## amorphous indium-gallium oxide (1:5 In:Ga), Ga atom (neighbours O at 1.82, 1.84, 1.85 and 1.87 Å; nearest metal In at 3.11 Å; 2.11 Å from the defect) at an O vacancy (charge +2; the missing O was bonded to 4 Ga; nearest metals Ga at 2.1 Å, Ga at 2.3 Å, Ga at 2.4 Å, Ga at 2.7 Å and Ga at 3.1 Å)
r2SCAN results
remark: not checked against measurements; a learned potential made the glass; includes a lasting rearrangement of the glass; without the cell's charged background, about 0.2 eV higher per unit of positive charge; with the core hole its sign may differ
initial-state Ga 1s core-level shift (CLS) from the mean Ga binding energy in the defect-free film: 0.56 eV
change in the atom's initial-state Ga 1s binding energy on introducing the defect: 0.65 eV